First-principles data

Crystal  Space group  System  Method  Remark  Result  observed
zinc-blende OZn  -  -1% biaxial strain in the (111) plane  DFT-PBE  doubtful  calculated E_gap 0.71 eV  unstrained OZn (zinc blende, F-43m): band gap 3.27 eV
MgC2  I4/mmm  -  CHGNet 0.3.0 (machine-learned potential)  without LO-TO splitting  highest phonon wavenumber at q = 0 (without LO–TO splitting) 1800 cm-1  -